## Mn₂FeCoNi (Cmcm)
r2SCAN meta-GGA results
atomic volume: 12.4 Å^3/atom